Simulation summary

At the PBEsol ΔSCF on r2SCAN+rVV10 geometries level, a C atom (bonded to 3 H and C; 4.0 Å above the adsorbate-free surface's top heavy atom) of intact adsorbed Si(OEt)4 on RuAl(110) (clean surface) (coverage 1.00 per nm²) (remark: not checked against measurements; at best metastable, as a reacted form is lower; the hole is probably overscreened in this small cell; a charge-transfer final state, so the main line may lie higher) shows a core-level C 1s binding-energy shift (relative to C bonded to 3 H and C in gaseous Si(OEt)4, after adding the adsorbate-free surface's work function) of -0.65 eV. According to GGA-PBEsol, wz-Al0.83Sc0.17N with a cation-site In concentration of 8.33% (stress-free, one quasi-random Al36Sc8In4N48 cell) (remark: not checked against measurements) has a cell length a of 3.218 Å and a cell length c of 5.072 Å. According to r²SCAN, Al0.83Sc0.17N:Gd (4.17 cat%), layered hexagonal structure with the layers fixed flat (stress-free, one quasi-random Al38Sc8Gd2N48 cell) (remark: not checked against measurements) has a relative energy (wurtzite phase = 0) of 183.3 meV per formula unit. According to HISS + transition-state theory with r2SCAN prefactors, interstitial H in amorphous In-Ga-Zn-O with an In:Ga:Zn atomic ratio of 2:3:1 (mean over sites) (remark: a learned potential made the glass; not checked against measurements; only 13 of 32 sites gave a value; in r2SCAN it would probably ionise first at some sites; a larger cell would probably lower r2SCAN's barrier at some sites) has a log10 k_hop(100 °C) in s⁻¹, minimum-Ea transfer of H from a metal cation to a lattice oxygen giving OH, charge state -1 of -3.4, a log10 k_hop(250 °C) in s⁻¹, minimum-Ea transfer of H from a metal cation to a lattice oxygen giving OH, charge state -1 of 1.4 and a log10 k_hop(400 °C) in s⁻¹, minimum-Ea transfer of H from a metal cation to a lattice oxygen giving OH, charge state -1 of 4.0. According to PW6B95-D3(BJ)//ωB97X-D3(BJ), the product complex of the gas-phase ligand exchange PtCl2(CO)2 + AlI3 → PtClI(CO)2 + AlClI2 (singlet) (remark: not checked against measurements) has an enthalpy change from the free reactants at 298 K of -146.6 kJ mol⁻¹. According to HISS, interstitial H in a-InGaZnO4 at a reduced density of 5.53 g/cm³ (168-atom sample no. 3) (remark: a learned potential made the glass; not checked against measurements) has a depth of the (+1/-1) level below the conduction band edge with each charge state at its most stable site and only the hydride counted at -1 of -0.51 eV and an energy of the conduction band minimum relative to the (+1/-1) transition level, between each charge state's most favourable site of -0.31 eV. At the PBE0-D3(BJ) on r2SCAN+rVV10 geometries level, the reaction Si-N + H2S → Si-SH + H-N of one molecule with one Si-N bond in hydrogenated amorphous silicon nitride (SiN:H) with 20% H (modelled as Si44N62H26) (at one 1.79 Å bond picked for a low transition state, with the attacked Si bonded to 1 H and 3 N, and the leaving N to 1 H and 2 Si at angles of 119° and 126° to the bond) (remark: the same calculation in r2SCAN+rVV10 missed its lab check on reaction energies; the glass is a bond-switching model; includes a lasting rearrangement of the glass) shows a ΔE_rxn (vs. free molecule + empty glass, negative = favourable) of -0.71 eV. At the r2SCAN+rVV10 level, tetragonal (P42/nmc) HfO2 doped with 6.25 at.% Si (cation basis) (clamped to the polar phase's (111) plane at -1% biaxial strain, in its own lowest orientation, one quasi-random Hf30Si2O64 cell) (remark: the tetragonal cell is distorted, and is tetragonal only on average) shows a Born effective charge Z* of Si (average) of 3.90 e, a Born effective charge Z* of Hf (average) of 5.18 e and a Born effective charge Z* of O (average) of -2.55 e. At the r²SCAN level, Ru at an Nb site in a-NbN (mean over sites) (remark: not checked against measurements; a learned potential made the glass) shows a substitutional formation energy referenced to bulk Ru and bulk Nb of 2.30 eV. At the GGA-PBEsol level, sulfur replacing iridium at the 60-degree (1/2)⟨110⟩ dislocation in cubic Ir (iridium) (Fm-3m) (Burgers vector 1/2⟨110⟩, line along ⟨110⟩, glide plane (111), one defect per 8.1 Å of line) shows a bulk value of the shortest S bond length of 2.31 Å and a Löwdin partial charge of S in bulk material of 0.06 e. According to B2GP-PLYP-D3(BJ)//ωB97X-D3(BJ), gaseous V(SH)2⁺ (triplet, cation of: bis(sulfanyl)vanadium) (remark: spin-contaminated) has a change in electronic energy from triplet to quintet of 0.64 eV. According to rev-vdW-DF2 with HSE06 band edges, the O_i defect in trigonal tellurium (with the pure elements as reservoirs) (remark: an unsure finite-size correction; a lower state may be missing; not checked against measurements) has a formation energy for EF in the middle of the band gap of -0.56 eV and a favoured charge state with the Fermi energy at the middle of the band gap of 0.00 e. At the r2SCAN+rVV10 level, an O atom (in C4H12HfO4; bonded to C and Hf; one of 2 alike) of reacted Hf(OMe)4 (turned into C4H12FHfO4 (with F from the slab, on Si)) on β-Si3N4(0001) with 6.0 F and 6.0 NH per nm² (coverage 0.67 per nm²) (remark: other products may be lower) shows an O–C bond length of 1.39 Å, an O–Hf bond length of 1.94 Å and a height h above the top non-H atom of the adsorbate-free slab of 2.8 Å. According to r2SCAN on r2SCAN+rVV10 geometries, a C atom (bonded to 3 H and C) of intact adsorbed EtOH on amorphous Al2O3 with 7.2 F per nm² (coverage 0.90 per nm²) (remark: one small patch, and a learned potential made the glass; the surface is metastable, as it has a lower form) has a Bader effective charge of carbon in the ground state of 0.02 e, a Bader charge on core-ionised C, counting the hole's positive charge of -1.12 e and a change in adsorbate Bader electron population from the ground state to the core-hole state (overestimates electron transfer) of 0.06. At the GGA-PBEsol level, ruthenium-electrode stack, Ru(0001)/a-HfO2/Ru(0001), with one oxygen vacancy (2.2 Å from the electrode's outer plane at interface 1, at a site bonded to 3 Hf + 1 Ru, 10.5×10¹³ per cm²) (remark: one site in one model; includes a wider rearrangement of the stack; not checked against measurements) shows a ΔEf at the gate-electrode Fermi level, O2 molecules as reference of 3.88 eV, an O scavenging energy, site to electrode interstitial (negative if favorable) of 4.67 eV and a ΔE(O: this site → nearer interface), negative if favorable of 0.26 eV. According to DD-PBE0, one added water molecule (whole or as two hydroxyls) in amorphous In-Ga oxide (In:Ga = 1:1) (at a site beside a void where it rests at charge 0 as two hydroxyls, with O bonded to In at 2.15 Å, Ga at 2.19 Å, In at 2.34 Å, and O bonded to In at 2.21 Å, In at 2.29 Å) (remark: a learned potential made the glass; not checked against measurements, and a related check on crystals missed; one site in one model) has an energy of the hydroxyl pair with respect to the undissociated molecule of -0.29 eV.